{"formula": "BaLaBiO₄", "sg": "#74", "xc": "r2SCAN shifted to the HSE06 gap + spin-orbit coupling", "direct absorption edge (α = 1 μm⁻¹) [eV]": 3.33, "calculated absorption onset relative to the band gap [eV]": 0.64, "direct absorption edge (α = 10 μm⁻¹) [eV]": 3.58, "direct optical absorption coefficient α at λ = 589 nm [per μm]": 0.00, "maximum theoretical PV efficiency for a 0.5-micrometer-thick absorber (direct absorption only) [%]": 2.4}
{"formula": "NiTa₂F₁₂", "sg": "#2", "xc": "r2SCAN+U+rVV10 shifted to the HSE06 gap", "direct absorption edge (α = 1 μm⁻¹) [eV]": 6.47, "calculated absorption onset relative to the band gap [eV]": 0.12, "direct absorption edge (α = 10 μm⁻¹) [eV]": 7.11, "direct optical absorption coefficient α at λ = 589 nm [per μm]": 0.00, "maximum theoretical PV efficiency for a 0.5-micrometer-thick absorber (direct absorption only) [%]": 0.0}
{"formula": "Rb₃ZnBr₅", "sg": "#62", "xc": "r2SCAN+rVV10 shifted to the HSE06 gap", "direct absorption edge (α = 1 μm⁻¹) [eV]": 5.08, "calculated absorption onset relative to the band gap [eV]": 0.11, "direct absorption edge (α = 10 μm⁻¹) [eV]": 5.91, "direct optical absorption coefficient α at λ = 589 nm [per μm]": 0.00, "maximum theoretical PV efficiency for a 0.5-micrometer-thick absorber (direct absorption only) [%]": 0.0}
{"formula": "Ba₃Y₂O₅Cl₂", "sg": "#139", "xc": "r2SCAN shifted to the HSE06 gap", "direct absorption edge (α = 1 μm⁻¹) [eV]": 5.97, "calculated absorption onset relative to the band gap [eV]": 0.79, "direct absorption edge (α = 10 μm⁻¹) [eV]": 6.39, "direct optical absorption coefficient α at λ = 589 nm [per μm]": 0.00, "maximum theoretical PV efficiency for a 0.5-micrometer-thick absorber (direct absorption only) [%]": 0.0}
{"formula": "Na₂TlMnF₈", "sg": "#12", "xc": "r2SCAN+U shifted to the HSE06 gap", "direct absorption edge (α = 1 μm⁻¹) [eV]": 5.93, "calculated absorption onset relative to the band gap [eV]": 2.23, "direct absorption edge (α = 10 μm⁻¹) [eV]": 6.22, "direct optical absorption coefficient α at λ = 589 nm [per μm]": 0.00, "maximum theoretical PV efficiency for a 0.5-micrometer-thick absorber (direct absorption only) [%]": 0.1}
{"formula": "Rb2C2O4", "sg": "P21/c", "xc": "r2SCAN shifted to the HSE06 gap", "direct absorption edge (α = 1 μm⁻¹) [eV]": 6.13, "calculated absorption onset relative to the band gap [eV]": 0.09, "direct absorption edge (α = 10 μm⁻¹) [eV]": 7.19, "direct optical absorption coefficient α at λ = 589 nm [per μm]": 0.00, "maximum theoretical PV efficiency for a 0.5-micrometer-thick absorber (direct absorption only) [%]": 0.0}
{"formula": "NaLi6BiO6", "sg": "R-3m", "xc": "r2SCAN shifted to the HSE06 gap", "direct absorption edge (α = 1 μm⁻¹) [eV]": 3.64, "calculated absorption onset relative to the band gap [eV]": 0.59, "direct absorption edge (α = 10 μm⁻¹) [eV]": 3.89, "direct optical absorption coefficient α at λ = 589 nm [per μm]": 0.00, "maximum theoretical PV efficiency for a 0.5-micrometer-thick absorber (direct absorption only) [%]": 0.6}
{"formula": "CsGaBP₂O₈(OH)", "sg": "#14", "xc": "r2SCAN shifted to the HSE06 gap", "direct absorption edge (α = 1 μm⁻¹) [eV]": 7.63, "calculated absorption onset relative to the band gap [eV]": 0.74, "direct absorption edge (α = 10 μm⁻¹) [eV]": 8.49, "direct optical absorption coefficient α at λ = 589 nm [per μm]": 0.00, "maximum theoretical PV efficiency for a 0.5-micrometer-thick absorber (direct absorption only) [%]": 0.0}